Relaxed structures from a DFT study of Bi on As's site at the As core of the 90° Shockley partial in GaAs (F-43m)

They can include metastable forms and reference structures, such as a clean host or a free molecule. Learned potentials proposed many of the starting structures, and made any amorphous part.

The defect in the dipole's cell (As287BiGa288, charge -2), relaxed in r2SCAN:
576
Lattice="19.6274 -19.6999 0.0151 21.968 19.6999 -0.0305 0 0 16.0337" pbc="T T T"
As 20.428 -16.83 0.011
Ga 22.716 -16.004 0.013
As 15.678 -13.533 0.011
As 22.615 -13.549 0.011
Ga 17.996 -12.713 0.015
Ga 24.894 -12.694 0.005
As 10.976 -10.261 0.017
As 17.965 -10.252 0.011
As 24.856 -10.258 0.006
Ga 20.283 -9.437 0.012
As 20.313 -6.981 0.015
As 27.149 -7.043 0.009
Ga 29.45 -6.3 0.028
Ga 22.628 -6.157 0.013
Ga 8.594 -6.116 0.015
Ga 15.698 -6.141 0.005
As 29.457 -3.891 0.036
As 8.503 -3.66 0.017
As 15.824 -3.685 0.002
As 22.738 -3.703 0.019
As 36.207 -3.75 0.002
Ga 3.812 -2.867 0.012
Ga 18.184 -2.871 0.01
Ga 25.052 -2.87 0.013
Bi 31.563 -0.547 0.019
As 18.523 -0.427 0.01
As 25.319 -0.423 0.026
Ga 1.12 0.412 0.021
Ga 20.844 0.419 0
As 28.143 2.802 0.01
As 35.432 2.829 -0.002
As 21.142 2.868 0.007
As 14.359 3 -0.004
Ga 30.57 3.54 0.04
Ga 23.48 3.697 0.009
Ga 37.739 3.703 -0.011
Ga 16.642 3.75 0.006
As 30.601 6.057 0.003
As 16.712 6.184 0.005
As 23.586 6.156 0.004
Ga 32.933 6.941 -0.006
Ga 19.005 6.994 0
Ga 25.919 6.969 0.007
As 12.131 9.415 -0.016
As 19.022 9.441 -0.003
As 25.949 9.433 -0.002
Ga 14.427 10.218 0.016
Ga 21.321 10.266 -0.009
Ga 28.275 10.256 0.002
As 14.395 12.654 0.039
As 21.28 12.719 -0.017
As 28.247 12.723 -0.011
Ga 16.669 13.506 -0.01
Ga 23.582 13.543 -0.017
As 23.477 15.997 -0.027
Ga 18.836 16.813 -0.022
Ga 31.75 -3.192 0.065
As 3.461 -0.416 0.078
Ga 7.911 0.398 0.06
Ga 35.864 0.367 0.05
Ga 13.883 0.619 0.276
Ga 11.641 0.611 1.31
Ga 12.174 -6.051 1.945
As 12.237 -3.568 1.856
As 34.525 -0.477 1.887
As 10.969 2.933 1.901
As 16.982 -16.823 2.009
Ga 19.28 -15.99 2.016
As 19.169 -13.536 2.015
As 26.046 -13.508 1.993
Ga 14.466 -12.748 2.016
Ga 21.472 -12.718 2.014
As 14.462 -10.263 2.01
As 21.433 -10.264 2.014
As 28.306 -10.26 1.994
Ga 30.621 -9.51 2.008
Ga 9.815 -9.393 2.024
Ga 16.796 -9.435 2.018
Ga 23.733 -9.437 2.015
As 30.609 -7.091 2.015
As 16.832 -6.967 2.025
As 23.753 -6.987 2.017
As 9.826 -6.899 2.015
Ga 19.168 -6.156 2.021
Ga 26.058 -6.179 2.012
As 5.028 -3.67 2.023
As 19.289 -3.697 2.031
As 26.138 -3.727 2.017
Ga 21.623 -2.863 2.024
Ga 28.441 -2.929 2.025
Ga 14.679 -2.81 1.986
Ga 35.091 -2.842 1.99
As 28.64 -0.463 2.038
As 21.894 -0.411 2.037
Ga 17.492 0.408 2.041
Ga 24.224 0.431 2.02
Ga 39.304 0.42 1.972
As 4.238 2.87 2.001
As 17.716 2.865 2.01
As 24.622 2.871 2.018
Ga 34.166 3.563 2.012
Ga 20.02 3.696 2.015
Ga 27.008 3.664 2.02
Ga 6.492 3.753 1.964
Ga 13.212 3.821 1.974
As 27.085 6.137 2.012
As 34.098 6.07 1.994
As 13.271 6.239 2.003
As 20.129 6.153 2.005
Ga 29.441 6.924 2.015
Ga 8.704 7.011 1.951
Ga 15.576 6.986 2.008
Ga 22.44 6.984 2.006
As 15.582 9.42 2.011
As 22.473 9.443 1.998
As 29.464 9.42 2.001
Ga 17.869 10.25 2
Ga 24.788 10.27 1.999
As 17.829 12.696 1.99
As 24.762 12.731 1.991
Ga 20.115 13.528 1.987
Ga 27.079 13.569 1.996
As 20.009 15.977 1.973
Ga 22.287 16.814 1.975
As 21.988 19.271 1.983
Ga 32.881 -6.241 2.074
As 32.857 -3.806 2.127
Ga 7.346 -2.791 2.064
As 15.203 -0.401 2.066
Ga 4.656 0.423 2.068
As 31.708 2.764 2.112
As 7.039 -0.337 2.206
Ga 30.95 0.4 2.441
As 11.755 -0.361 3.639
Ga 35.811 0.369 3.782
Ga 11.189 -2.749 3.917
As 38.177 -0.424 3.947
Ga 9.858 3.803 3.93
As 9.848 6.233 3.947
As 20.44 -16.825 4.019
Ga 22.73 -15.997 4.023
As 15.681 -13.541 4.013
As 22.619 -13.546 4.018
Ga 17.998 -12.718 4.016
Ga 24.909 -12.722 4.012
As 10.978 -10.261 4.023
As 17.968 -10.259 4.017
As 24.863 -10.277 4.014
Ga 27.159 -9.478 4.003
Ga 13.3 -9.389 4.005
Ga 20.285 -9.442 4.018
As 20.318 -6.985 4.021
As 27.151 -7.047 4.013
As 13.318 -6.899 3.986
Ga 29.462 -6.333 4.01
Ga 22.631 -6.156 4.021
Ga 15.673 -6.111 4.027
Ga 8.672 -6.001 4.025
As 29.442 -3.923 4.005
As 22.742 -3.703 4.025
As 36.227 -3.743 3.976
As 15.767 -3.645 4.04
As 8.699 -3.493 4.032
Ga 3.788 -2.877 4.016
Ga 18.148 -2.853 4.034
Ga 25.056 -2.881 4.022
As 3.456 -0.422 4.02
As 25.282 -0.426 4.04
Ga 1.14 0.419 3.999
Ga 27.582 0.384 4.011
As 28.14 2.815 4.048
As 35.442 2.829 3.987
As 14.285 2.869 3.963
As 21.145 2.872 4.022
As 7.574 2.998 3.994
Ga 16.582 3.679 4.008
Ga 23.48 3.707 4.019
Ga 37.751 3.698 3.975
As 16.685 6.133 4.008
As 23.594 6.168 4.011
Ga 32.939 6.942 4.002
Ga 12.14 7.016 4.008
Ga 18.983 6.962 4.008
Ga 25.927 6.991 4.008
As 12.133 9.439 4.013
As 19.012 9.415 3.999
As 25.969 9.461 4.001
Ga 14.439 10.21 4.016
Ga 21.31 10.25 4.002
Ga 28.302 10.298 3.997
As 14.419 12.638 4.029
As 21.273 12.704 3.991
As 28.306 12.784 3.992
Ga 16.684 13.512 3.992
Ga 23.573 13.531 3.992
As 23.462 15.985 3.982
Ga 18.854 16.822 3.97
Ga 31.661 -3.048 4.145
As 18.484 -0.409 4.101
Ga 14.052 0.396 4.056
Ga 20.819 0.423 4.066
Ga 30.573 3.61 4.101
As 30.592 6.101 4.057
Ga 8.075 0.61 4.293
As 31.141 -0.655 4.71
Ga 10.311 0.602 5.333
As 28.868 -0.617 5.83
As 34.872 -0.454 5.857
Ga 39.302 0.421 5.948
As 10.941 2.925 5.912
As 16.969 -16.824 6.015
Ga 19.274 -15.996 6.023
As 19.164 -13.539 6.024
As 26.046 -13.502 6.03
Ga 14.508 -12.704 6.015
Ga 21.47 -12.721 6.024
As 21.432 -10.265 6.024
As 28.31 -10.256 6.007
As 14.483 -10.234 6.006
Ga 30.613 -9.476 6.03
Ga 9.816 -9.391 6.026
Ga 16.813 -9.424 6.019
Ga 23.733 -9.44 6.017
As 16.849 -6.964 6.017
As 23.754 -6.991 6.024
As 30.606 -7.049 6.035
As 9.825 -6.899 6.028
Ga 32.906 -6.283 6.046
Ga 19.182 -6.153 6.025
Ga 26.062 -6.196 6.022
Ga 12.171 -6.051 6.01
As 26.128 -3.752 6.029
As 5.002 -3.699 6.012
As 19.306 -3.698 6.025
As 12.224 -3.564 6.011
Ga 28.434 -3.02 6.001
Ga 21.642 -2.866 6.033
Ga 35.094 -2.92 5.972
Ga 7.306 -2.811 6.014
As 4.235 2.878 6.017
As 17.694 2.862 6.023
As 24.613 2.882 6.03
Ga 13.232 3.714 5.978
Ga 20.012 3.688 6.023
Ga 26.978 3.695 6.019
Ga 34.254 3.679 6.007
Ga 6.498 3.758 6.023
As 20.123 6.148 6.016
As 34.158 6.148 6.001
As 13.258 6.162 5.996
As 27.075 6.161 6.02
Ga 8.71 7.007 5.968
Ga 15.558 6.957 6.009
Ga 22.436 6.975 6.015
Ga 29.418 6.981 6.03
As 15.579 9.396 6.012
As 22.47 9.434 6.007
As 29.453 9.458 6.013
Ga 17.869 10.23 6
Ga 24.785 10.256 6.007
As 17.838 12.676 5.985
As 24.752 12.715 5.997
Ga 20.119 13.529 5.993
Ga 27.066 13.547 5.991
As 20.018 15.983 5.975
Ga 22.296 16.824 5.987
As 22.017 19.286 5.984
As 32.879 -3.854 6.076
Ga 14.634 -2.781 6.067
As 6.757 -0.401 6.097
As 21.949 -0.417 6.052
Ga 4.479 0.415 6.058
Ga 17.311 0.419 6.099
Ga 24.26 0.438 6.054
As 31.925 2.813 6.094
As 14.919 -0.331 6.212
Ga 32.622 0.423 6.309
As 10.199 -0.386 7.642
Ga 10.811 -2.773 7.917
Ga 35.936 0.369 7.877
Ga 9.872 3.774 7.931
As 20.438 -16.824 8.03
Ga 22.725 -15.994 8.031
As 15.681 -13.533 8.024
As 22.627 -13.536 8.028
Ga 18 -12.711 8.029
Ga 24.907 -12.674 8.022
As 10.981 -10.25 8.032
As 17.969 -10.249 8.028
As 24.88 -10.232 8.023
Ga 13.313 -9.414 8.014
Ga 20.289 -9.432 8.029
Ga 27.185 -9.428 8.011
As 20.323 -6.974 8.032
As 27.205 -6.983 8.026
As 13.352 -6.94 7.993
Ga 29.513 -6.195 8.039
Ga 8.593 -6.113 8.033
Ga 15.7 -6.138 8.024
Ga 22.642 -6.149 8.032
As 36.241 -3.789 7.963
As 8.501 -3.657 8.036
As 15.828 -3.682 8.022
As 22.764 -3.691 8.037
As 29.567 -3.743 8.038
Ga 3.814 -2.867 8.032
Ga 18.188 -2.866 8.035
Ga 25.091 -2.865 8.037
As 18.532 -0.423 8.043
As 25.479 -0.42 7.977
As 38.247 -0.435 7.967
Ga 1.138 0.418 8.048
Ga 20.858 0.421 8.049
Ga 27.865 0.413 7.974
As 35.452 2.817 8.002
As 7.629 2.88 8.004
As 21.144 2.871 8.034
As 28.189 2.855 7.994
As 14.359 2.999 8.015
Ga 30.601 3.624 8.044
Ga 23.481 3.701 8.038
Ga 37.757 3.704 7.998
Ga 16.641 3.752 8.024
As 30.602 6.113 8.016
As 9.84 6.207 7.967
As 16.712 6.185 8.018
As 23.584 6.159 8.027
Ga 12.138 6.986 7.997
Ga 19.004 6.997 8.018
Ga 25.917 6.968 8.03
Ga 32.942 6.956 8.004
As 12.132 9.416 8.007
As 19.022 9.443 8.013
As 25.948 9.434 8.018
Ga 14.437 10.192 8.015
Ga 21.321 10.265 8.01
Ga 28.27 10.268 8.018
As 14.417 12.62 8.028
As 21.283 12.718 8.001
As 28.244 12.731 8.006
Ga 16.692 13.471 7.985
Ga 23.585 13.542 8.003
As 23.479 15.996 7.994
Ga 18.861 16.8 7.979
Ga 31.89 -3.031 8.138
As 3.471 -0.415 8.103
Ga 7.91 0.399 8.079
Ga 13.879 0.62 8.297
As 32.476 -0.638 8.539
Ga 11.638 0.611 9.328
As 34.712 -0.617 9.746
As 12.237 -3.565 9.873
As 10.967 2.932 9.918
As 16.988 -16.818 10.024
Ga 19.288 -15.985 10.033
As 19.173 -13.531 10.031
As 26.046 -13.503 10.011
Ga 14.473 -12.743 10.029
Ga 21.477 -12.711 10.03
As 14.468 -10.258 10.025
As 21.443 -10.256 10.03
As 28.304 -10.253 10.012
Ga 30.611 -9.493 10.024
Ga 9.818 -9.385 10.04
Ga 16.801 -9.431 10.034
Ga 23.745 -9.424 10.031
As 30.6 -7.068 10.037
As 16.84 -6.962 10.041
As 23.776 -6.972 10.033
As 9.827 -6.893 10.031
Ga 26.083 -6.154 10.031
Ga 19.178 -6.149 10.038
Ga 12.176 -6.047 9.961
As 5.026 -3.67 10.045
As 19.31 -3.689 10.048
As 26.191 -3.7 10.038
Ga 35.124 -3.03 9.981
Ga 21.652 -2.854 10.043
Ga 14.679 -2.807 10.004
As 22.002 -0.409 10.043
As 28.811 -0.448 10.019
Ga 24.386 0.413 10.036
Ga 39.296 0.428 9.984
As 4.24 2.872 10.021
As 17.715 2.871 10.03
As 24.653 2.868 10.031
Ga 27.036 3.646 10.047
Ga 34.157 3.57 9.997
Ga 20.02 3.703 10.036
Ga 6.492 3.756 9.983
Ga 13.21 3.82 9.991
As 27.097 6.127 10.026
As 34.108 6.077 10.001
As 13.271 6.237 10.02
As 20.127 6.159 10.026
Ga 8.703 7.017 9.968
Ga 15.577 6.98 10.023
Ga 22.438 6.987 10.029
Ga 29.439 6.955 10.031
As 15.585 9.411 10.023
As 22.472 9.445 10.02
As 29.462 9.441 10.016
Ga 17.87 10.247 10.018
Ga 24.788 10.269 10.02
As 17.83 12.693 10.009
As 24.761 12.73 10.012
Ga 20.116 13.524 10.005
Ga 27.078 13.569 10.017
As 20.007 15.975 9.991
Ga 22.286 16.815 9.995
As 21.98 19.273 10.001
Ga 32.906 -6.343 10.068
As 32.902 -3.937 10.125
Ga 28.508 -2.902 10.056
Ga 7.345 -2.791 10.084
As 15.202 -0.398 10.085
Ga 4.658 0.424 10.092
Ga 17.489 0.413 10.062
As 31.716 2.796 10.073
As 7.04 -0.337 10.227
Ga 31.125 0.395 10.227
As 11.751 -0.361 11.655
Ga 11.188 -2.749 11.934
As 38.119 -0.431 11.927
Ga 35.737 0.392 11.903
Ga 9.857 3.802 11.947
As 20.44 -16.824 12.039
Ga 22.73 -15.994 12.042
As 15.677 -13.545 12.029
As 22.62 -13.541 12.036
Ga 17.997 -12.72 12.032
Ga 24.911 -12.714 12.03
As 10.984 -10.253 12.036
As 17.971 -10.258 12.033
As 24.87 -10.266 12.032
Ga 27.166 -9.456 12.022
Ga 13.306 -9.382 12.02
Ga 20.29 -9.438 12.033
As 20.33 -6.98 12.035
As 27.169 -7.02 12.035
As 13.322 -6.894 12.001
Ga 29.47 -6.255 12.038
Ga 15.678 -6.106 12.042
Ga 22.645 -6.146 12.035
Ga 8.672 -6.003 12.043
As 36.226 -3.757 12.031
As 22.777 -3.692 12.038
As 8.699 -3.495 12.049
Ga 3.783 -2.877 12.036
Ga 25.1 -2.859 12.049
Ga 18.156 -2.848 12.044
As 3.445 -0.422 12.04
Ga 1.124 0.419 12.023
As 35.418 2.847 11.992
As 14.284 2.87 11.98
As 21.157 2.871 12.032
As 7.574 2.997 12.011
Ga 16.58 3.685 12.026
Ga 23.497 3.697 12.034
Ga 37.749 3.691 11.989
As 16.681 6.139 12.03
As 9.846 6.232 11.962
As 23.6 6.161 12.025
Ga 12.137 7.017 12.02
Ga 18.98 6.968 12.029
Ga 25.935 6.979 12.025
Ga 32.948 6.954 12.011
As 12.129 9.439 12.023
As 19.006 9.422 12.024
As 25.972 9.452 12.018
Ga 14.444 10.181 12.035
Ga 21.306 10.253 12.022
Ga 28.303 10.296 12.021
As 14.428 12.599 12.048
As 21.267 12.708 12.014
As 28.307 12.783 12.013
Ga 16.682 13.494 12.02
Ga 23.569 13.532 12.012
As 23.456 15.986 12.004
Ga 18.848 16.814 11.989
As 29.514 -3.836 12.056
As 15.774 -3.641 12.053
Ga 31.793 -3.019 12.093
As 18.511 -0.405 12.102
As 25.466 -0.419 12.071
Ga 14.048 0.397 12.071
Ga 20.859 0.419 12.054
As 28.19 2.824 12.075
Ga 30.585 3.647 12.077
As 30.601 6.126 12.051
Ga 27.861 0.354 12.153
As 31.416 -0.659 12.322
Ga 8.076 0.61 12.312
Ga 10.311 0.603 13.351
Ga 32.682 0.541 13.881
As 10.942 2.926 13.928
As 16.952 -16.826 14.035
Ga 19.263 -16.001 14.039
As 19.158 -13.543 14.041
As 26.042 -13.505 14.047
Ga 14.516 -12.693 14.034
Ga 21.465 -12.723 14.041
As 21.429 -10.266 14.04
As 28.305 -10.264 14.022
As 14.487 -10.226 14.022
Ga 30.606 -9.48 14.039
Ga 9.817 -9.396 14.043
Ga 16.817 -9.42 14.035
Ga 23.731 -9.437 14.033
As 30.594 -7.059 14.047
As 16.852 -6.961 14.031
As 23.756 -6.987 14.041
As 9.826 -6.903 14.044
Ga 19.185 -6.151 14.037
Ga 26.061 -6.178 14.04
Ga 12.172 -6.052 14.026
As 5.001 -3.702 14.03
As 19.311 -3.697 14.034
As 12.225 -3.565 14.026
Ga 21.648 -2.866 14.037
Ga 35.064 -2.935 14.031
Ga 7.306 -2.812 14.031
As 34.894 -0.46 13.999
As 21.967 -0.419 14.043
Ga 24.289 0.424 14.033
Ga 39.234 0.414 13.974
As 4.234 2.875 14.033
As 17.695 2.863 14.035
As 24.629 2.873 14.042
As 31.924 2.881 14.043
Ga 13.232 3.716 13.993
Ga 20.015 3.686 14.031
Ga 34.252 3.714 14.033
Ga 6.497 3.756 14.039
As 20.124 6.147 14.03
As 13.257 6.164 14.01
As 27.082 6.15 14.037
As 34.167 6.173 14.018
Ga 8.707 7.002 13.982
Ga 15.556 6.962 14.035
Ga 22.439 6.973 14.028
As 15.573 9.402 14.048
As 22.47 9.432 14.022
As 29.459 9.443 14.032
Ga 17.862 10.239 14.027
Ga 24.786 10.253 14.021
As 17.825 12.688 14.025
As 24.752 12.713 14.012
Ga 20.108 13.535 14.015
Ga 27.066 13.544 14.01
As 20.001 15.991 14.005
Ga 22.283 16.826 14.006
As 21.972 19.285 13.994
Ga 32.902 -6.314 14.055
As 32.869 -3.903 14.075
As 26.155 -3.733 14.056
Ga 28.458 -2.937 14.065
Ga 14.635 -2.781 14.08
As 6.755 -0.402 14.113
Ga 4.476 0.413 14.073
Ga 17.316 0.419 14.099
Ga 27.001 3.683 14.051
Ga 29.429 6.96 14.05
As 28.97 -0.558 14.182
As 14.923 -0.331 14.222
As 10.201 -0.387 15.658
Ga 10.813 -2.775 15.933
Ga 9.873 3.774 15.947
Ga 27.156 -9.473 16.028
Ga 13.309 -9.421 16.031
As 13.349 -6.945 16.009
As 38.2 -0.429 16.011
Ga 27.662 0.351 16.002
As 7.63 2.879 16.019
As 9.841 6.207 15.982
Ga 12.139 6.986 16.011
